At the r²SCAN with HSE06 band edges level, interstitial Fe (Fe_{i}) in ordered Ga0.25Al0.75P (P-43m, no. 215) (ordered alloy) (remark: a lower state may be missing; such peaks were too low in GaN) shows an emission peak if radiative (hole capture at charge 0) of 1.22 eV.
According to r²SCAN+rVV10 with HSE06 band edges, Au replacing Mo (Au_{Mo}) in 2H-MoSe2 (remark: such peaks were too low in GaN) has an emission peak if radiative (hole capture at charge -1) of 0.66 eV.
At the r²SCAN with HSE06 band edges + a polaron self-interaction correction level, Be replacing Sc (Be_{Sc}) in cubic Sc2O3 (24d site, 6-fold O coordination, mean distance 2.12 Å) (remark: a charge may not be stable; such peaks were too low in GaN; this method missed its lab check on levels) shows an emission peak if radiative (electron capture at charge 0) of 3.16 eV.
According to r²SCAN with HSE06 band edges, B replacing O (B_{O}) in zircon-type ZrSiO4 (remark: such peaks were too low in GaN) has an emission peak if radiative (hole capture at charge +2) of 1.78 eV.
At the r²SCAN with HSE06 band edges level, Sn replacing Zn (Sn_{Zn}) in ordered Mg0.25Zn0.75Se (P-43m, no. 215) (ordered alloy) (remark: such peaks were too low in GaN) shows an emission peak if radiative (electron capture at charge +2) of 0.86 eV.
At the r²SCAN with HSE06 band edges level, interstitial Au in BN (F-43m) (remark: a lower state may be missing; not converged with the cell's size; the guest may have taken a host atom's site; such peaks were too low in GaN) shows an emission peak if radiative (hole capture at charge -1) of 2.50 eV.
At the r²SCAN with HSE06 band edges level, Nb on Li's site in ferroelectric LiTaO3 (R3c) (remark: an unsure finite-size correction; such peaks were too low in GaN) shows an emission peak if radiative (hole capture at charge +3) of 2.69 eV.
According to r²SCAN with HSE06 band edges, interstitial Fe in Al8SbAs7 (F-43m) (an ordered alloy) (remark: a lower state may be missing; such peaks were too low in GaN) has an emission peak if radiative (hole capture at charge 0) of 1.05 eV.
At the r²SCAN+rVV10 with HSE06 band edges level, interstitial N (N_{i}) in ordered Ga0.5Al0.5Sb (P-4m2, no. 115) (ordered alloy) (remark: a lower state may be missing; such peaks were too low in GaN) shows an emission peak if radiative (hole capture at charge -1) of 0.41 eV.
According to r²SCAN+rVV10 with HSE06 band edges + a polaron self-interaction correction, Na replacing Cd (Na_{Cd}) in ordered Mg0.75Cd0.25Te (P-43m, no. 215) (ordered alloy) (remark: not converged with the cell's size; such peaks were too low in GaN; this method missed its lab check on levels) has an emission peak if radiative (electron capture at charge 0) of 1.68 eV.
According to r²SCAN+rVV10 with HSE06 band edges, Pb replacing Mo (Pb_{Mo}) in α-MoTe2 (remark: such peaks were too low in GaN) has an emission peak if radiative (hole capture at charge -1) of 0.73 eV.